Computed values

non-crystalline SiO2, one N2 molecule, lowest-energy interstitial site of one cell, centre 3.22 Å from the nearest pristine host atom, shortest contact with the host N···O 3.15 Å, static configuration by r2SCAN+rVV10 (remark: a learned potential made the glass) → net Bader charge on the molecule 0.00 e, intramolecular bond distance 1.112 Å, maximum displacement d_max of any glass atom 0.04 Å, strain energy E_strain of the host glass 0.00 eV
borophosphosilicate glass (Si28B6P4O75, B:P:Si = 3:2:14), one triplet O2 molecule, at one cell's bottleneck, in a ring of 5 Si, 1 B, 1 P and 7 O atoms, centred 1.99 Å from the nearest atom of the undisturbed glass, closest contact O to O 2.50 Å, at the transition state by r2SCAN+rVV10 (remark: the glass is a bond-switching model; the search can miss sites where the gas takes an electron or reacts) → net Bader charge on the molecule -0.04 e, proportion of the isolated molecule's spin that remains localised on it 0.98, intramolecular bond distance 1.225 Å, maximum displacement d_max of any glass atom 0.51 Å, strain energy E_strain of the host glass 0.31 eV
porous OSG (SiCOH) with CH3/Si = 2/3 (Si27C18O45H54 cell), one CO2 molecule, saddle point at a single cell's diffusion bottleneck, whose center is 2.5 Å from the closest atom of the guest-free glass, closest contact d(O–H) = 2.64 Å by r2SCAN+rVV10 (remark: the glass is a bond-switching model; one of the path's saddles is unconfirmed, so the barrier may be too low) → net Bader charge on the molecule -0.01 e, longest intramolecular bond length 1.170 Å, maximum displacement d_max of any glass atom 0.29 Å, strain energy E_strain of the host glass 0.01 eV
a-SiOCN containing 11 at.% H (Si40O40N18C10H14 cell), one triplet O2 molecule, lowest-energy interstitial site of one cell, centre 2.95 Å from the nearest pristine host atom, shortest contact with the host O···H 2.54 Å, static configuration by r2SCAN+rVV10 (remark: the glass is a bond-switching model; the search can miss sites where the gas takes an electron or reacts) → net Bader charge on the molecule -0.03 e, proportion of the isolated molecule's spin that remains localised on it 0.99, intramolecular bond distance 1.225 Å, maximum displacement d_max of any glass atom 0.15 Å, strain energy E_strain of the host glass 0.00 eV
amorphous AlN, one H2 molecule, at one cell's bottleneck, in a ring of 3 Al and 3 N atoms, centred 1.78 Å from the nearest atom of the undisturbed glass, closest contact H to Al 1.76 Å, at the transition state by r2SCAN+rVV10 (remark: a learned potential made the glass; for the intact gas, which may also react with the glass) → net Bader charge on the molecule -0.19 e, intramolecular bond distance 0.752 Å, maximum displacement d_max of any glass atom 0.23 Å, strain energy E_strain of the host glass 0.68 eV
organosilicate glass (SiCOH) with one methyl group to three Si (modelled as Si30C10O55H30), one N2 molecule, at one cell's bottleneck, centred 1.83 Å from the nearest atom of the undisturbed glass, closest contact N to H 2.46 Å, at the transition state by r2SCAN+rVV10 (remark: the glass is a bond-switching model) → net Bader charge on the molecule -0.02 e, intramolecular bond distance 1.111 Å, maximum displacement d_max of any glass atom 1.18 Å, strain energy E_strain of the host glass 0.28 eV
non-crystalline Al3O3N, one H2O molecule, lowest-energy interstitial site of one cell, centre 2 Å from the nearest pristine host atom, shortest contact with the host H···O 1.42 Å, static configuration by r2SCAN+rVV10 (remark: a learned potential made the glass; bonds of the glass change; for the intact gas, which may also react with the glass) → net Bader charge on the molecule -0.12 e, longest intramolecular bond length 1.029 Å, maximum displacement d_max of any glass atom 0.39 Å, strain energy E_strain of the host glass 1.19 eV
non-crystalline InGaZnO4, one H2O molecule, lowest-energy interstitial site of one cell, centre 2.07 Å from the nearest pristine host atom, shortest contact with the host H···O 1.62 Å, static configuration by r2SCAN+rVV10 (remark: a learned potential made the glass; for the intact gas, which may also react with the glass) → net Bader charge on the molecule 0.00 e, longest intramolecular bond length 1.014 Å, maximum displacement d_max of any glass atom 0.34 Å, strain energy E_strain of the host glass 0.46 eV
hydrogenated amorphous silicon carbide (a-SiC:H, 42 at.% H, Si40C44H60 cell), one N2 molecule, TS structure at one cell's bottleneck, ring: 12 Si and 12 C, center to nearest atom of undisturbed glass: 1.37 Å, shortest contact: N–H 2.19 Å by r2SCAN+rVV10 (remark: the glass is a bond-switching model) → net Bader charge on the molecule -0.11 e, intramolecular bond distance 1.115 Å, maximum displacement d_max of any glass atom 0.89 Å, strain energy E_strain of the host glass 0.96 eV
amorphous SiBCN with 8% H (modelled as Si28B24N54C8H10), one NH3 molecule, at one cell's bottleneck, centred 1.47 Å from the nearest atom of the undisturbed glass, closest contact H to N 1.93 Å, at the transition state by r2SCAN+rVV10 (remark: the glass is a bond-switching model; for the intact gas, which may also react with the glass; the gas only turns or shifts at the saddle; counted from a lower form of the glass; a lower path may be missing) → net Bader charge on the molecule -0.02 e, longest intramolecular bond length 1.019 Å, maximum displacement d_max of any glass atom 2.58 Å, strain energy E_strain of the host glass 1.28 eV
hydrogenated amorphous SiCN with 39 atomic percent hydrogen (simulated as Si36N22C28H54), one CO2 molecule, saddle point at a single cell's diffusion bottleneck, whose center is 2.18 Å from the closest atom of the guest-free glass, closest contact d(O–H) = 2.37 Å by r2SCAN+rVV10 (remark: the glass is a bond-switching model; for the intact gas, which may also react with the glass; the top is approximate, as no saddle converged) → net Bader charge on the molecule -0.04 e, longest intramolecular bond length 1.170 Å, maximum displacement d_max of any glass atom 0.58 Å, strain energy E_strain of the host glass 0.11 eV
organosilicate glass (SiCOH) with 25% of the bridging O atoms replaced by CH2 (Si32C16O48H32 supercell), one H2 molecule, energetically preferred site in one glass model, centered 2.91 Å from the nearest atom of the unperturbed network, closest approach H–H at 2.79 Å, guest at rest by r2SCAN+rVV10 (remark: the glass is a bond-switching model) → net Bader charge on the molecule 0.00 e, intramolecular bond distance 0.748 Å, maximum displacement d_max of any glass atom 0.04 Å, strain energy E_strain of the host glass 0.00 eV
FSG dielectric (SiOF) with [F] = 7 at.% (Si36F8O68), one NH3 molecule, lowest-energy interstitial site of one cell, centre 2.32 Å from the nearest pristine host atom, shortest contact with the host H···F 2.00 Å, static configuration by r2SCAN+rVV10 (remark: the glass is a bond-switching model) → net Bader charge on the molecule 0.07 e, longest intramolecular bond length 1.023 Å, maximum displacement d_max of any glass atom 0.54 Å, strain energy E_strain of the host glass 1.34 eV
non-crystalline HfSiO4, one H2 molecule, lowest-energy interstitial site of one cell, centre 2.69 Å from the nearest pristine host atom, shortest contact with the host H···O 2.36 Å, static configuration by r2SCAN+rVV10 (remark: a learned potential made the glass) → net Bader charge on the molecule 0.01 e, intramolecular bond distance 0.745 Å, maximum displacement d_max of any glass atom 0.03 Å, strain energy E_strain of the host glass 0.00 eV
non-crystalline Al2SiO5, one H2O molecule, bottleneck in one glass cell, saddle-point geometry, ring composition 6 Al + 3 Si + 9 O, center-to-nearest-atom distance 1.45 Å in the unperturbed host, shortest contact r(H···O) = 1.65 Å by r2SCAN+rVV10 (remark: a learned potential made the glass; bonds of the glass change; for the intact gas, which may also react with the glass; one of the path's saddles is unconfirmed, so the barrier may be too low; a lower path may be missing) → net Bader charge on the molecule -0.06 e, longest intramolecular bond length 0.995 Å, maximum displacement d_max of any glass atom 1.44 Å, strain energy E_strain of the host glass 2.72 eV
PSG with a 1:8 P:Si atomic ratio (modeled as Si32P4O74), one NH3 molecule, lowest-energy interstitial site of one cell, centre 2.05 Å from the nearest pristine host atom, shortest contact with the host N···Si 1.99 Å, static configuration by r2SCAN+rVV10 (remark: the glass is a bond-switching model) → net Bader charge on the molecule 0.06 e, longest intramolecular bond length 1.024 Å, maximum displacement d_max of any glass atom 0.54 Å, strain energy E_strain of the host glass 1.46 eV
non-crystalline HfO2, one N2 molecule, lowest-energy interstitial site of one cell, centre 1.96 Å from the nearest pristine host atom, shortest contact with the host N···O 2.23 Å, static configuration by r2SCAN+rVV10 (remark: a learned potential made the glass; for the intact gas, which may also react with the glass) → net Bader charge on the molecule -0.16 e, intramolecular bond distance 1.110 Å, maximum displacement d_max of any glass atom 0.41 Å, strain energy E_strain of the host glass 0.69 eV
hydrogenated amorphous silicon (a-Si:H) containing 10% hydrogen (H12Si108 supercell), one CH4 molecule, at one cell's bottleneck, in a ring of 11 Si atoms, centred 2.05 Å from the nearest atom of the undisturbed glass, closest contact H to Si 1.78 Å, at the transition state by r2SCAN+rVV10 (remark: a learned potential made the glass; bonds of the glass change; a lower path may be missing) → net Bader charge on the molecule -0.24 e, longest intramolecular bond length 1.109 Å, maximum displacement d_max of any glass atom 1.48 Å, strain energy E_strain of the host glass 1.58 eV, residual strain energy E_strain after removing the gas 0.23 eV
a-C:H with 36 at.% H (modeled as C96H54), one HF molecule, lowest-energy interstitial site of one cell, centre 2.75 Å from the nearest pristine host atom, shortest contact with the host H···C 2.04 Å, static configuration by r2SCAN+rVV10 (remark: the glass is a bond-switching model) → net Bader charge on the molecule -0.08 e, intramolecular bond distance 0.954 Å, maximum displacement d_max of any glass atom 0.02 Å, strain energy E_strain of the host glass 0.01 eV
hydrogenated silicon nitride glass (SiN:H, H atomic fraction 20%) represented by Si44N62H26, one H2O molecule, transition state with closest guest–host pair H···N at 1.49 Å, in one cell's bottleneck, bounded by a ring of 9 Si plus 9 N and centred 1.4 Å from the nearest atom of the glass without the guest by r2SCAN+rVV10 (remark: the glass is a bond-switching model; for the intact gas, which may also react with the glass) → net Bader charge on the molecule -0.09 e, longest intramolecular bond length 0.999 Å, maximum displacement d_max of any glass atom 1.55 Å, strain energy E_strain of the host glass 0.72 eV
amorphous organosilicate dielectric (SiCOH) containing one -CH3 group per silicon atom (simulated as Si22C22O33H66), one CO2 molecule, lowest-energy interstitial site of one cell, centre 2.13 Å from the nearest pristine host atom, shortest contact with the host C···H 2.56 Å, static configuration by r2SCAN+rVV10 (remark: the glass is a bond-switching model) → net Bader charge on the molecule -0.04 e, longest intramolecular bond length 1.170 Å, maximum displacement d_max of any glass atom 0.81 Å, strain energy E_strain of the host glass 0.08 eV
SiO2 glass with six Si atoms per OH group (represented by Si36O75H6), one triplet O2 molecule, at one cell's bottleneck, in a ring of 10 Si and 10 O atoms, centred 2.28 Å from the nearest atom of the undisturbed glass, closest contact O to O 2.58 Å, at the transition state by r2SCAN+rVV10 (remark: the glass is a bond-switching model; the search can miss sites where the gas takes an electron or reacts) → net Bader charge on the molecule -0.03 e, proportion of the isolated molecule's spin that remains localised on it 0.99, intramolecular bond distance 1.224 Å, maximum displacement d_max of any glass atom 0.51 Å, strain energy E_strain of the host glass 0.17 eV
amorphous Al2O3, one N2 molecule, at one cell's lowest site, centred 2.16 Å from the nearest atom of the undisturbed glass, closest contact N to O 2.36 Å, at rest by r2SCAN+rVV10 (remark: a learned potential made the glass; for the intact gas, which may also react with the glass) → net Bader charge on the molecule -0.08 e, intramolecular bond distance 1.112 Å, maximum displacement d_max of any glass atom 0.28 Å, strain energy E_strain of the host glass 0.35 eV
non-crystalline silicon oxycarbide containing 9 atom % C but no H (simulation cell Si42C10O64), one Cl2 molecule, transition state with closest guest–host pair Cl···O at 2.63 Å, in one cell's bottleneck, bounded by a ring of 9 Si plus 9 O and centred 2.43 Å from the nearest atom of the glass without the guest by r2SCAN+rVV10 (remark: the glass is a bond-switching model; for the intact gas, which may also react with the glass) → net Bader charge on the molecule 0.03 e, intramolecular bond distance 1.971 Å, maximum displacement d_max of any glass atom 0.31 Å, strain energy E_strain of the host glass 0.33 eV
hydrogenated amorphous SiCN with 21 atomic percent hydrogen (simulated as Si46N32C26H28), one NO molecule, lowest-energy interstitial site of one cell, centre 2.41 Å from the nearest pristine host atom, shortest contact with the host O···H 2.35 Å, static configuration by r2SCAN+rVV10 (remark: the glass is a bond-switching model; the search can miss sites where the gas takes an electron or reacts; for the intact gas, which may also react with the glass) → net Bader charge on the molecule -0.08 e, proportion of the isolated molecule's spin that remains localised on it 0.97, intramolecular bond distance 1.171 Å, maximum displacement d_max of any glass atom 0.09 Å, strain energy E_strain of the host glass 0.02 eV
amorphous sp²-bonded BN, one Cl2 molecule, at one cell's lowest site, centred 3.02 Å from the nearest atom of the undisturbed glass, closest contact Cl to N 2.34 Å, at rest by r2SCAN+rVV10 (remark: the glass is a bond-switching model; for the intact gas, which may also react with the glass) → net Bader charge on the molecule -0.27 e, intramolecular bond distance 2.142 Å, maximum displacement d_max of any glass atom 0.15 Å, strain energy E_strain of the host glass 0.18 eV